DFT results

| formula | symmetry | case | functional | remark | result |
|---|---|---|---|---|---|
| monoclinic HfO$_2$ | P2$_1$/c | In-Zr pair (InHf–ZrHf) | HSE06 hybrid DFT | - | binding energy (positive if they attract) (Fermi level at mid-gap) 0.02 eV; binding energy (positive if they attract) (Fermi level at the conduction band's bottom) -0.09 eV; binding energy (positive if they attract) (between neutral defects) 0.01 eV |
| AlN | - | Ca-Y pair (CaAl–YAl) | HSE06 hybrid DFT | - | binding energy (positive if they attract) (Ca_Al(+1) + Y_Al(0) → Ca_Al–Y_Al(+1)) 0.03 eV; binding energy (positive if they attract) (Ca_Al(0) + Y_Al(0) → Ca_Al–Y_Al(0)) -0.05 eV; binding energy (positive if they attract) (Ca_Al(-1) + Y_Al(0) → Ca_Al–Y_Al(-1)) -0.10 eV |
| GaN | - | Mg-vacancy pair (MgGa–VN) | HSE06 hybrid DFT | - | binding energy (positive if they attract) (Fermi level at the valence band's top) 1.45 eV; binding energy (positive if they attract) (Fermi level at mid-gap) 0.85 eV; binding energy (positive if they attract) (Fermi level at the conduction band's bottom) 0.74 eV; binding energy (positive if they attract) (between neutral defects) 3.81 eV |
| sapphire (Al$_2$O$_3$) | - | C-Ca pair (CAl–CaAl) | HSE06 hybrid DFT | - | binding energy (positive if they attract) (Fermi level at the valence band's top) 0.21 eV; binding energy (positive if they attract) (Fermi level at mid-gap) 1.12 eV; binding energy (positive if they attract) (between neutral defects) 4.88 eV |
| beta-Ga$_2$O$_3$ | C2/m | F-O pair (F$_{O}$–O$_{i}$) | HSE06 hybrid DFT | the host may rearrange around F_O–O_i(+1) | binding energy (positive if they attract) (F_O(+1) + O_i(0) → F_O–O_i(+1)) 0.19 eV |
| 4H-SiC | - | Si-N pair (Si$_{C}$–N$_{i}$) | r2SCAN meta-GGA | Si_C–N_i can rearrange into a lower defect; N_i can rearrange into a lower defect | binding energy (positive if they attract) (Si_C(0) + N_i(+1) → Si_C–N_i(+1)) 1.46 eV; binding energy (positive if they attract) (Si_C(0) + N_i(-1) → Si_C–N_i(-1)) -0.01 eV |
| monoclinic ZrO2 | P21/c | Sr on Zr's site next to Sr on Zr's site | PBE0 | - | binding energy (positive if they attract) (Sr_Zr(-2) + Sr_Zr(-2) → Sr_Zr–Sr_Zr(-4)) -0.54 eV |
| HfSiO$_4$ | I4$_1$/amd | Al-vacancy pair (AlSi–VO) | HSE06 hybrid DFT | - | binding energy (positive if they attract) (Fermi level at the valence band's top) 0.88 eV; binding energy (positive if they attract) (Fermi level at mid-gap) 0.62 eV; binding energy (positive if they attract) (between neutral defects) 3.29 eV |
| HfZrO4 | Pc | Al on Hf's site next to Sc on Hf's site, an ordered alloy | r2SCAN meta-GGA | the host may rearrange around Al_Hf–Sc_Hf(0) | binding energy (positive if they attract) (Al_Hf(0) + Sc_Hf(0) → Al_Hf–Sc_Hf(0)) 0.90 eV |
| AlAs | - | C-Si pair (CAs–SiAl) | r2SCAN meta-GGA | - | binding energy (positive if they attract) (C_As(-1) + Si_Al(+1) → C_As–Si_Al(0)) 0.34 eV |
| anatase TiO$_2$ | - | F-Y pair (FO–YTi) | r2SCAN meta-GGA | - | binding energy (positive if they attract) (F_O(+1) + Y_Ti(0) → F_O–Y_Ti(+1)) 0.39 eV; binding energy (positive if they attract) (F_O(+1) + Y_Ti(-1) → F_O–Y_Ti(0)) 0.48 eV |
| fluorite CaF$_2$ | - | calcium–fluorine divacancy (VCa–VF) | r2SCAN meta-GGA | - | binding energy (positive if they attract) (v_Ca(-1) + v_F(+1) → v_Ca–v_F(0)) 0.94 eV; binding energy (positive if they attract) (v_Ca(-2) + v_F(+1) → v_Ca–v_F(-1)) 1.42 eV; binding energy (positive if they attract) (v_Ca(-2) + v_F(0) → v_Ca–v_F(-2)) 0.13 eV |
| 2H-MoS$_2$ | P6$_3$/mmc | P-Se pair (PS–SeS) | HSE06 hybrid DFT | P_S–Se_S(-1) has its parts in two layers | binding energy (positive if they attract) (P_S(-1) + Se_S(0) → P_S–Se_S(-1)) 0.03 eV |
| β-Si$_3$N$_4$ | P6$_3$/m | P-vacancy pair (PSi–VSi) | HSE06 hybrid DFT | P_Si–v_Si(-5) may not be converged; P_Si–v_Si can rearrange into a lower defect; v_Si(-4) may not be converged; v_Si can rearrange into a lower defect | binding energy (positive if they attract) (P_Si(-1) + v_Si(-4) → P_Si–v_Si(-5)) -0.46 eV |
| ZnO | - | S-Zn pair (S$_{O}$–Zn$_{i}$) | r2SCAN meta-GGA | - | binding energy (positive if they attract) (S_O(0) + Zn_i(+2) → S_O–Zn_i(+2)) 0.19 eV |
| α-quartz SiO2 | P3221 | S on O's site next to a vacancy of Si | r2SCAN meta-GGA | S_O(+2) may not be converged; the host may rearrange around S_O(+2) | binding energy (positive if they attract) (S_O(+2) + v_Si(0) → S_O–v_Si(+2)) 12.79 eV |
| Si | - | In-Li pair (In$_{Si}$–Li$_{i}$) | HSE06 hybrid DFT | - | binding energy (positive if they attract) (Fermi level at the valence band's top) 0.42 eV; binding energy (positive if they attract) (Fermi level at mid-gap) 0.56 eV; binding energy (positive if they attract) (Fermi level at the conduction band's bottom) 0.56 eV; binding energy (positive if they attract) (between neutral defects) 1.56 eV |
| GaAs | - | vacancy-H pair (V$_{Ga}$–H$_{i}$) | r2SCAN meta-GGA | v_Ga–H_i can rearrange into a lower defect; v_Ga can rearrange into a lower defect | binding energy (positive if they attract) (v_Ga(-2) + H_i(+1) → v_Ga–H_i(-1)) 1.92 eV; binding energy (positive if they attract) (v_Ga(-3) + H_i(+1) → v_Ga–H_i(-2)) 2.14 eV |
| hexagonal La$_2$O$_3$ | P$\bar{3}$m1 | Sr-Y pair (SrLa–YLa) | PBE0 | the host may rearrange around Sr_La–Y_La(+1) | binding energy (positive if they attract) (Sr_La(0) + Y_La(+1) → Sr_La–Y_La(+1)) 0.21 eV |
| InGaZnO4 | P2/m | vacancy of Ga next to interstitial H, an ordered alloy | HSE06 hybrid DFT | the host may rearrange around v_Ga–H_i(+1); the host may rearrange around v_Ga(0); v_Ga can rearrange into a lower defect | binding energy (positive if they attract) (v_Ga(0) + H_i(+1) → v_Ga–H_i(+1)) 1.64 eV |
| hexagonal GeO$_2$ | - | N-H pair (N$_{O}$–H$_{i}$) | HSE06 hybrid DFT | - | binding energy (positive if they attract) (Fermi level at mid-gap) 2.04 eV; binding energy (positive if they attract) (between neutral defects) 4.46 eV |
| diamond-cubic Ge | Fd-3m | As on Ge's site next to As on Ge's site | HSE06 hybrid DFT | - | binding energy (positive if they attract) (As_Ge(+1) + As_Ge(+1) → As_Ge–As_Ge(+2)) -0.55 eV; binding energy (positive if they attract) (As_Ge(+1) + As_Ge(+1) + e⁻ → As_Ge–As_Ge(+1)) -0.11 eV; binding energy (positive if they attract) (As_Ge(+1) + As_Ge(+1) + 2 e⁻ → As_Ge–As_Ge(0)) 0.19 eV |
| h-BN | - | C-H pair (C$_{N}$–H$_{i}$) | HSE06 hybrid DFT | C_N–H_i(-2) is lower with its parts further apart | binding energy (positive if they attract) (C_N(-1) + H_i(-1) → C_N–H_i(-2)) -0.74 eV |
| wurtzite BeO | P6$_3$mc | Li-vacancy pair (LiBe–VO) | HSE06 hybrid DFT | - | binding energy (positive if they attract) (Li_Be(-1) + v_O(+2) → Li_Be–v_O(+1)) 1.75 eV; binding energy (positive if they attract) (Li_Be(-1) + v_O(+1) → Li_Be–v_O(0)) 1.18 eV; binding energy (positive if they attract) (Li_Be(-1) + v_O(0) → Li_Be–v_O(-1)) 0.29 eV |
| α-SnO | - | In-vacancy pair (InSn–VO) | r2SCAN meta-GGA | - | binding energy (positive if they attract) (In_Sn(-1) + v_O(+2) → In_Sn–v_O(+1)) 0.59 eV; binding energy (positive if they attract) (In_Sn(-1) + v_O(0) → In_Sn–v_O(-1)) 0.08 eV |
| tungstenite (WS$_2$) | P6$_3$/mmc | O-vacancy pair (OS–VS) | HSE06 hybrid DFT | - | binding energy (positive if they attract) (Fermi level at the valence band's top) 0.04 eV; binding energy (positive if they attract) (Fermi level at mid-gap) 0.04 eV; binding energy (positive if they attract) (Fermi level at the conduction band's bottom) 0.05 eV; binding energy (positive if they attract) (between neutral defects) 0.04 eV |
| bixbyite In$_2$O$_3$ | Ia$\bar{3}$ | Hf-Mo pair (HfIn–MoIn) | HSE06 hybrid DFT | - | binding energy (positive if they attract) (Fermi level at the conduction band's bottom) -0.30 eV; binding energy (positive if they attract) (between neutral defects) -0.30 eV |